Formula; Space group; Theory; avg. distance from Cs to its 5 NNs [Å]; avg. distance from K to its 5 NNs [Å]
CsKPbO3; P2_1/m, No. 11; DFT-PBEsol; 3.197; 2.657